interstitial chlorine in low-density amorphous InGaZnO4 (5.53 g/cm³) (site that at charge -1 holds Cl as chloride bridging one Ga cation at 2.45 Å and two In cations at 2.65 and 2.98 Å, Fermi energy at the conduction band bottom, half of one Cl2 molecule as reference) was studied in HSE06 (relaxed in HSE06) (remark: a learned potential made the glass; not checked against measurements; one site in one model), where its ΔE_f (charge -1) equals -1.35 eV.
A surface N atom (bonded to H and 2 Hf, and to Hf of the adsorbate; 0.1 Å below the adsorbate-free surface's top heavy atom) beside the adsorbed product of the step N-H* + HfCl4 → N-HfCl3* + HCl on aminated monoclinic HfO2(001), with 3.8 bridging NH2 and 3.8 bridging OH per nm² (coverage 0.95 per nm²) was studied in PBEsol ΔSCF on r2SCAN+rVV10 geometries (remark: its lab check passed, but had no case like this; the surface is metastable, as it has a lower form; the product may have lower forms), where its N 1s XPS binding energy referred to the vacuum level of the surface before adsorption and calibrated to a single measured peak equals 401.02 eV.
An O atom (in C2H6O2Si; bonded to C and Si; accepting an H bond from O; one of 2 alike) of the adsorbed product of the step O-Si(nPr)(OMe)2* + H → O-Si(OMe)2* + C3H8 (earlier: Si(nPr)(OMe)3 binds at O-H and loses OMe as MeOH) on silanol-terminated SiO2 (α-cristobalite, (101) face) with 4.9 single ≡Si–OH sites per nm² (adsorbed at an areal density of 0.61/nm²) was studied in PBEsol ΔSCF on r2SCAN+rVV10 geometries (remark: its lab check passed, but had no case like this; the product may have lower forms), where its O 1s XPS binding energy referred to the vacuum level of the surface before adsorption and calibrated to a single measured peak equals 538.55 eV and its ΔE_B(O 1s) relative to the substrate line equals 0.61 eV.
Ti replacing Al at the Σ3 (112) symmetric tilt boundary about [1-10] in Cu3Au-type Al3Sc (substituting for Al on the boundary plane, one solute atom per 1.64 nm²) was studied in r2SCAN (remark: not checked against measurements), where its energy of the segregated solute minus that of the solute on a substitutional site in bulk Al3Sc equals -1.25 eV.
Within optB88-vdW//PBE0-D3(BJ), the gas-phase reaction Ni(Me-amd)2 → Ni(CH3NC(CH3)NCH2) + HMe-amd (HMe-amd: N,N'-dimethylacetamidine, Me-amd: N,N'-dimethylacetamidinate) (remark: not checked against measurements; a ground state's spin is unsure) is found to have an enthalpy change for the reaction at 298 K of 247.8 kJ mol⁻¹.
Within transition-state theory on rev-vdW-DF2//r2SCAN+rVV10 (no better than guessing on published processes), the initial uptake of tetrakis(tert-butoxo)hafnium after the inhibitor butylphosphonic acid (100 Pa; a full layer wherever it stays) on pristine Cu(111) compared to a-SiO2 with a surface OH density of 4.1 per nm² (partial pressure of the precursor: 10 Pa) (remark: this method missed its lab check on sticking probabilities; first steps on ideal surfaces, not a film's selectivity; one patch of a glass that a learned potential made; the slab has a lower form; this approach missed its lab check on selectivity; uptake on Cu(111) is rough; uptake on SiO2 is rough) is found to have an orders of magnitude by which uptake on Cu(111) is faster than on SiO2 at 150 °C of -29.1, an orders of magnitude by which uptake on Cu(111) is faster than on SiO2 at 250 °C of -23.0 and an orders of magnitude by which uptake on Cu(111) is faster than on SiO2 at 350 °C of -18.9.
Within r2SCAN, I bound to a monovacancy in Ir (iridium) in Fm-3m (I in 12-fold Ir coordination) is found to have a QTAIM atomic charge q(I) of 0.55 e and a Bader atomic volume of iodine of 15.6 Å^3.
Si-doped, O-deficient polar orthorhombic Pca2_1 ZrO2 with Si on 3.12% of cation sites and uncompensated vacancies on 3.12% of O sites (cell and ions relaxed to zero stress, single Zr31SiO62 SQS cell) was studied in r2SCAN+rVV10 (remark: not checked against measurements), where its Hill bulk modulus, B_H equals 202 GPa and its G_H equals 100 GPa.
the gas-phase ion-pair formation e⁻ + tBuBr → tBu⁺ + Br⁻ + e⁻ (parent molecule: tert-butyl bromide) was studied in B2GP-PLYP-D3(BJ)//ωB97X-D3(BJ) (remark: not checked against measurements), where its E_th (thermochemical, 0 K) equals 6.37 eV.
an isolated Cu adatom on Ti(0001) under 1.5% biaxial tensile strain was studied in PBEsol (remark: not checked against measurements), where its adatom migration barrier for hopping in the most favorable direction equals 0.029 eV.
Within ωB97X-D3(BJ), the reactant complex of the gas-phase abstraction Ru(PhEt)(chd) + H → Ru(cyclo[CH2CHCHCHCHCH])(PhEt) + H2 (doublet; PhEt: ethylbenzene, chd: 1,3-cyclohexadiene) is found to have a distance between the C and H atoms whose bond is broken in the reaction of 1.10 Å, a C-H Mayer bond order (bond broken by the reaction) of 0.94, an interatomic distance for the H-H bond made in the reaction of 2.55 Å and a MBO(H–H) for the bond made in the reaction of 0.00.
the gas-phase reaction TiCp(NMe2)3 + HF → TiCpF(NMe2)2 + HNMe2 was studied in PBE0-D3(BJ), where its absolute value of the TS imaginary frequency equals 123 1/cm, its F-H distance of the breaking bond at the TS equals 1.335 Å, its Ti-N distance of the breaking bond at the TS equals 2.143 Å, its TS N-H bond distance (bond being made) equals 1.117 Å and its TS Ti-F bond distance (bond being made) equals 2.874 Å.
A Zn atom (bonded to 4 O; 2.76 Å from the defect) at interstitial H (charge +1; as a hydroxyl; nearest metals In at 2.6 Å, In at 2.7 Å, Zn at 2.7 Å, Zn at 2.8 Å and Zn at 3.0 Å) in amorphous In-Ga-Zn oxide (In:Ga:Zn = 2:1:2) was studied in LAK on r2SCAN geometries (remark: such values missed their lab check; a learned potential made the glass), where its nuclear quadrupole coupling constant C_Q of ⁶⁷Zn equals -23.4 MHz.
Within r2SCAN-D4//ωB97X-D3(BJ), the gas-phase negative-ion formation process MoH + e⁻ → H⁻ + Mo (remark: not checked against measurements) is found to have an E_th (thermochemical, 0 K) of 1.62 eV.
Within r2SCAN, the point defect Ru_{Ga} in wurtzite gallium mononitride in P6_3mc (remark: the spin is unsure) is found to have an unpaired-spin count for q = +3 of 2, an unpaired-spin count for q = +2 of 1, an unpaired-spin count for q = +1 of 0.0, an unpaired-spin count for q = 0 of 1, a m_loc(Ru), q = +3, PAW-sphere projection of 1.08 Bohr magnetons and a m_loc(Ru), q = +2, PAW-sphere projection of 0.61 Bohr magnetons.
Within PBE0-D3(BJ), the gas-phase reaction Ga(allyl)Me2 → GaMe2 + allyl (remark: not checked against measurements) is found to have a DH_298 (bond dissociation enthalpy) of 239.4 kJ mol⁻¹ and an entropy of reaction at 298 K and 1 bar of 160 J/(mol K).
Within r2SCAN+rVV10 on rescaled rev-vdW-DF2 geometries, S in place of one Si atom 4.6 Å below the Si-terminated NiSi2(111) surface (remark: the same calculation in rev-vdW-DF2 missed its lab check on pure metals) is found to have an energy to replace one silicon atom with sulfur, using gaseous H2S minus H2 as the source and solid silicon as the sink of 1.57 eV.
Within HSE06 on r2SCAN geometries, an O atom (neighbours Zn at 1.88 Å (which has 3 O), Zn at 1.96 Å (4 O), Zn at 2.03 Å (4 O), Zn at 2.08 Å (4 O); 2.53 Å from the defect) with the most spin in its sphere at interstitial H (charge 0; as H on metal; nearest metals Zn at 1.7 Å, Zn at 1.7 Å, Zn at 2.8 Å, Zn at 3.0 Å and Zn at 3.1 Å) in amorphous In-Ga-Zn oxide (In:Ga:Zn = 1:3:6) (remark: a learned potential made the glass; the structure isn't a minimum in HSE06; this form is never the stable one in HSE06) is found to have an integrated s spin density within the atom's PAW sphere of 0.005 electrons and an α minus β p-electron population in the atom's PAW sphere of 0.297 electrons.
An O atom (bonded to 1 Ga and 3 Zn; 3.79 Å from the defect) at an O vacancy holding one H (charge -1; as H on metal; the missing O was bonded to 2 Ga and 2 Zn; nearest metals Ga at 1.4 Å, Ga at 1.7 Å, Ga at 2.1 Å, Ga at 3.0 Å and Ga at 3.6 Å) in amorphous gallium-zinc oxide (5:1 Ga:Zn) was studied in r2SCAN (remark: such values missed their lab check; a learned potential made the glass; metals trap two of the electrons, and in HSE06 such forms are almost never as stable as charge +1), where its ¹⁷O quadrupole coupling constant (C_Q) equals -2.81 MHz and its asymmetry parameter of the nuclear quadrupole interaction equals 0.41.
Within r2SCAN+rVV10, a short-circuited Pt(111)/Hf0.5Zr0.5O2(001)/Pt(111) capacitor with a polar Pca2_1 film (8 cation planes thick, ordered alloy, fcc Pt strained to fit the film, abrupt single-domain model, polarization counted from cubic fluorite, polarized from bottom to top, with one O moved from the film's outermost layer into the electrode at the top interface, one per 53 Å², neutral cell) (remark: not checked against measurements; the electrode is strained by up to 5.7%) is found to have a defect-to-bottom-electrode electron transfer (Bader, electrode atoms only) of 0.07, an excess Bader electron count due to the defect, summed over the top electrode's own atoms of -0.03, a Bader charge of the moved O of -0.81 e and a depth of the moved O past the electrode's first metal plane of 1.75 Å.
A Zn atom (bonded to 4 O at 1.89 to 1.98 Å) in a-InGaZnO (In:Ga:Zn = 2:2:1) (defect-free, melt-quenched sample 1) was studied in LAK on r2SCAN geometries (remark: such values missed their lab check; a learned potential made the glass), where its nuclear quadrupole coupling constant C_Q of ⁶⁷Zn equals 11.1 MHz.
Within r2SCAN, wurtzite AlN with La on 8.33% of the cation sites ((0001) film at +3% biaxial strain, one quasi-random Al44La4N48 cell) (remark: not checked against measurements) is found to have a v_L along c at constant D of 9.28 km s⁻¹.
Within rev-vdW-DF2, the reaction Cu(acac)2* → Cu(CH3C(O)CHC(CH2)O)(acac)* + H* on Al-terminated θ-CuAl2(001) precovered with 15.9 Al per nm² (1.83 nm² cell, acac: acetylacetonate) (remark: this method missed its lab check on clean surfaces' barriers; the clean surface was searched harder than the layer) is found to have a transition-state destabilization relative to the clean surface, both energies referenced to the gas (positive = less stable) of 0.46 eV.
Within r2SCAN+rVV10 on rescaled rev-vdW-DF2 geometries, near-surface N out-diffusion in Rh(111) (6 N adatoms per cell (10.6 per nm²), the least tightly bound one going from its lowest-energy absorbed state 2.15–4.3 Å deep to the lowest-energy one up to 2.15 Å deep, the rest staying on the surface) (remark: not checked against measurements; the slab may have a lower magnetic state) is found to have a zero-point-exclusive overall barrier height of 1.09 eV.
Within r2SCAN, interstitial hydrogen in amorphous tin zinc oxide (Sn:Zn = 1:2) (hydroxyl on Zn and Sn (O–metal distances 1.99 and 2.10 Å in that order), charge +1, closest O to H outside the hydroxyl at 2.09 Å) (remark: a learned potential made the glass; this method's wavenumbers just missed their lab check) is found to have a harmonic ν(O-H) of 3542 1/cm, an interatomic distance of the O–H bond of 0.976 Å and a net charge on H by Bader partitioning of 0.60 e.
Within binary-encounter-Bethe (BEB) theory on Hartree-Fock orbitals with an ωB97M-V threshold, gaseous LuF3 (name: lutetium trifluoride) (remark: not checked against measurements; its ionization threshold is unsure; Hartree-Fock's electronic state may differ from DFT's) is found to have an electron-impact ionization rate constant (Maxwellian EEDF, T_e = 2 eV) of 2e-17 m³/s, an electron-impact ionization rate constant (Maxwellian EEDF, T_e = 3 eV) of 3.2e-16 m³/s, an electron-impact ionization rate constant (Maxwellian EEDF, T_e = 5 eV) of 3.5e-15 m³/s and an electron-impact ionization rate constant (Maxwellian EEDF, T_e = 10 eV) of 2.7e-14 m³/s.
the elementary step Ti(C2H5)I3* + H* ⟶ TiI3* + C2H6* on Al-terminated γ-phase TiAl(110) was studied in rev-vdW-DF2 (remark: a much lower path may exist), where its length of the breaking Ti-C bond in the transition state equals 2.26 Å, its C···H distance in the TS geometry (bond making) equals 1.55 Å, its abs(ν_imag) at the TS, rigid slab equals 730 1/cm, its net Bader charge of the adsorbate at the transition state equals -1.34 e and its ZPE correction to E_a,fwd equals -0.02 eV.
Within transition-state theory on r2SCAN+rVV10, the reaction SiH4(g) → SiH3* + H* (dissociative adsorption) at the two atoms of one dimer (bare As and bare As) on clean GaAs(001) with the c(4×4)β reconstruction (middle dimer of the dimer group, 1.28 nm² slab cell) (remark: this method missed its lab check on barriers) is found to have a log10(rate/s⁻¹) per free site from the gas at 1 Torr, 400 °C of -7.4, a log10(rate/s⁻¹) per free site from the gas at 1 Torr, 550 °C of -5.4, a log10(rate/s⁻¹) per free site from the gas at 1 Torr, 700 °C of -4.0 and a log10 of the rate coefficient in s⁻¹ for crossing the barrier out of the adsorbed state at 400 °C of -0.1.
a Si dangling bond (backed by two Si and one O) with added OH near the interface of La-doped HfO2/SiO2 on Si(001) (bottom interface Si(001)/SiO2, no. 4, 0.4 Å on the Si side) was studied in r2SCAN (remark: one site in one model; the site was built around H, so may be tight; a lower structure may be missing; not checked against measurements), where its passivation reaction energy (negative if exothermic) exchanging atoms with O2 molecules and H2 molecules (Fermi level at mid-gap of Si) equals -4.78 eV and its energy of the passivation reaction consuming H2O and liberating 1/2 H2, for a Fermi level in the middle of the Si gap (negative values exothermic) equals -2.29 eV.
The recoil ejection of WCl from the surface of clean W(110) + 4.7 Cl/nm² (kick along the outward normal to the group WCl as a whole with ligands that it shared with its neighbours, which has 10 W-W, 1 W-Cl and 2 Cl-W bonds to the surface and whose W lies 1.83 Å below the highest atom, 0.85 nm² cell at 0 K, one trajectory after a recoil of 13.84 eV) was studied in r2SCAN molecular dynamics, where its peak restoring force on the WCl group equals 5.64 eV/Å, its Δz(WCl) at peak force equals 0.800 Å, its polar emission angle of WCl on clearing the surface equals 27 deg, its E_∥ of WCl as it clears the surface equals 0.21 eV, its rovibrational kinetic energy of WCl as it clears the surface equals 0.75 eV and its substrate kinetic energy as WCl escapes from the surface equals 1.25 eV.
Within ωB97M-V with measured sublimation enthalpies and rev-vdW-DF2's formation energy of the solid, the reaction PtF6(g) + 5/2 SiH3N(CH3)2(g) → PtSi(s) + 3/2 SiF4(g) + 5/2 HN(CH3)2(g) + 5/2 H2(g) (remark: this method missed its lab check) is found to have a change in enthalpy on reaction, ΔH, at 298 K of -19.94 eV.
cyclo[CH2CH2CH2CHCHCH] adsorbed on Ru(10-15) was studied in RPBE//rev-vdW-DF2 (remark: the same calculation in rev-vdW-DF2 missed its lab check), where its formation energy (reference species: CH4(g), H2(g)) equals 5.44 eV.